DFT results

MgS (F-43m)
functional: DFT-r2SCAN
ε$_{inf}$: 3.76
min ω$_{opt}$(Γ): 336 cm⁻¹
maximum phonon frequency ω$_{max}$ at Γ (with NAC): 433 cm⁻¹
expt.: MgS (rock-salt, Fm-3m): electronic permittivity 5.11

CaLaCrTiO6 (Cm)
functional: HSE06, on the structure from r2SCAN
ε$_{inf}$: 4.98

orthorhombic Zn$_{2}$SrO$_{3}$ (Immm)
functional: DFT-HSE06
ε$_{inf}$: 3.87
min ω$_{opt}$(Γ): 94 cm⁻¹
maximum phonon frequency ω$_{max}$ at Γ (with NAC): 655 cm⁻¹

monoclinic V$_{3}$Sc$_{2}$O$_{8}$ (C2/m)
functional: HSE06, on the structure from r2SCAN
ε$_{inf}$: 7.14

CsPt2S3 (R-3m)
functional: DFT-r2SCAN
ε$_{inf}$: 7.14
lowest optical phonon frequency: 34 cm⁻¹
maximum phonon frequency ω$_{max}$ at Γ (with NAC): 351 cm⁻¹
highest principal index of refraction: 2.97
mean Born dynamical charge on Pt: 0.69 e

orthorhombic Sr$_{2}$SiO$_{4}$ (Cmc2$_{1}$)
functional: r2SCAN0
ε$_{inf}$: 3.34
min ω$_{opt}$(Γ): -317 cm⁻¹
maximum phonon frequency ω$_{max}$ at Γ (with NAC): 965 cm⁻¹

tetragonal SiS2 (I-42d)
functional: B3LYP
ε$_{inf}$: 4.44
min ω$_{opt}$(Γ): 114 cm⁻¹
maximum phonon frequency ω$_{max}$ at Γ (with NAC): 573 cm⁻¹

rhombohedral Sc$_{2}$O$_{3}$ (R$\bar{3}$c)
functional: PBE0
ε$_{inf}$: 4.00
min ω$_{opt}$(Γ): 211 cm⁻¹
maximum phonon frequency ω$_{max}$ at Γ (with NAC): 742 cm⁻¹
expt.: Sc2O3 (Ia-3): electronic permittivity 3.96 (square of refractive index)

Ca3Ga3SbSi2O14 (P321)
functional: r2SCANh
ε$_{inf}$: 3.04
min ω$_{opt}$(Γ): 36 cm⁻¹
maximum phonon frequency ω$_{max}$ at Γ (with NAC): 1051 cm⁻¹

tetragonal Ga$_{2}$Sr$_{3}$O$_{6}$ (I4/mmm)
functional: r2SCANh
ε$_{inf}$: 3.61
min ω$_{opt}$(Γ): 87 cm⁻¹
maximum phonon frequency ω$_{max}$ at Γ (with NAC): 707 cm⁻¹

tetragonal double perovskite GaSr$_{2}$SbO$_{6}$
functional: DFT-r2SCAN
ε$_{inf}$: 4.00
min ω$_{opt}$(Γ): 35 cm⁻¹
maximum phonon frequency ω$_{max}$ at Γ (with NAC): 778 cm⁻¹

YSbSe3 (Pnma)
functional: DFT-r2SCAN
ε$_{inf}$: 10.86

rhombohedral AlCdSbTe (R3m)
functional: HSEsol
ε$_{inf}$: 8.70
min ω$_{opt}$(Γ): 40 cm⁻¹
maximum phonon frequency ω$_{max}$ at Γ (with NAC): 327 cm⁻¹

hexagonal HoK$_{3}$Si$_{2}$O$_{7}$ (P6$_{3}$/mcm)
functional: PBE0
ε$_{inf}$: 2.56

yttrium gallium garnet (Ga$_{5}$Y$_{3}$O$_{12}$)
functional: DFT-HSE06
ε$_{inf}$: 3.65
min ω$_{opt}$(Γ): 104 cm⁻¹
maximum phonon frequency ω$_{max}$ at Γ (with NAC): 758 cm⁻¹
average frequency of the IR-active modes: 251 cm⁻¹
expt.: electronic permittivity 3.72 (garnet)

weberite-type TaLa$_{3}$O$_{7}$
functional: r2SCANh
ε$_{inf}$: 4.26
min ω$_{opt}$(Γ): -35 cm⁻¹
maximum phonon frequency ω$_{max}$ at Γ (with NAC): 855 cm⁻¹

orthorhombic MoYO$_{3}$ (Pnma)
functional: HSE06, on the structure from r2SCAN+U+rVV10
ε$_{inf}$: 5.32

monoclinic Nb$_{2}$MnMg$_{2}$O$_{8}$ (C2/c)
functional: HSE06, on the structure from r2SCAN+U
ε$_{inf}$: 4.09

rhombohedral TaCuO$_{3}$ (R$\bar{3}$c)
functional: r2SCANh
ε$_{inf}$: 6.67
min ω$_{opt}$(Γ): 45 cm⁻¹
maximum phonon frequency ω$_{max}$ at Γ (with NAC): 879 cm⁻¹

CdMn2SnO6 (R3)
functional: HSE06, on the structure from r2SCAN
ε$_{inf}$: 7.12

monoclinic CdCu$_{2}$SiSeS$_{3}$ (Cm)
functional: r2SCANh
ε$_{inf}$: 6.49
min ω$_{opt}$(Γ): 58 cm⁻¹
maximum phonon frequency ω$_{max}$ at Γ (with NAC): 533 cm⁻¹

Mg3ZnO4 (Cm)
functional: DFT-r2SCAN
ε$_{inf}$: 3.09
min ω$_{opt}$(Γ): 137 cm⁻¹
maximum phonon frequency ω$_{max}$ at Γ (with NAC): 702 cm⁻¹
average frequency of the IR-active modes: 453 cm⁻¹

wolframite-type ScNbO4 (P2/c)
functional: r2SCANh
ε$_{inf}$: 4.70
min ω$_{opt}$(Γ): 143 cm⁻¹
maximum phonon frequency ω$_{max}$ at Γ (with NAC): 867 cm⁻¹

monoclinic ordered In$_{0.75}$Al$_{0.25}$N (Cm)
functional: DFT-r2SCAN
ε$_{inf}$: 6.76
min ω$_{opt}$(Γ): 92 cm⁻¹
maximum phonon frequency ω$_{max}$ at Γ (with NAC): 699 cm⁻¹
average frequency of the IR-active modes: 456 cm⁻¹